Computed values

Compound	Space group	Case	Functional	Result
Nb6WPt	I4/mmm	-	DFT-r2SCAN	density of states within about 0.2 eV of the Fermi level 0.721 states/eV per atom
Ba2CaRuSe6	I4/m	-	DFT (LDA)	density of states within about 0.2 eV of the Fermi level 0.797 states/eV per atom; largest spin moment on one atom 0.000 μB
Mg2ZrLi	P4/mmm	in the unit cell of Mg2ZrCu	DFT (LDA)	density of states within about 0.2 eV of the Fermi level 0.684 states/eV per atom; mean Fermi velocity 4.655 10⁵ m/s
Hf4C2AsSe	P-6m2	-	BEEF-vdW	density of states within about 0.2 eV of the Fermi level 0.322 states/eV per atom
Ta2Ru3Al	Cmmm	-	optB88-vdW	density of states within about 0.2 eV of the Fermi level 0.678 states/eV per atom
Cu2Ag2Al	I4/mmm	-	DFT-PBEsol	density of states within about 0.2 eV of the Fermi level 0.259 states/eV per atom; Drude plasma energy (mean over directions) 7.311 eV; Drude plasma energy (in the basal plane) 7.561 eV; Drude plasma energy (along c) 6.782 eV; resistivity times mean free path, ρλ (mean over directions) 10.05 10⁻¹⁶ Ω m²; resistivity times mean free path, ρλ (in the basal plane) 9.124 10⁻¹⁶ Ω m²
TaTi2	Cmmm	-	v2-sregTM	density of states within about 0.2 eV of the Fermi level 2.056 states/eV per atom
MoSnPtS6	Cm	-	r²SCAN+rVV10	density of states within about 0.2 eV of the Fermi level 0.296 states/eV per atom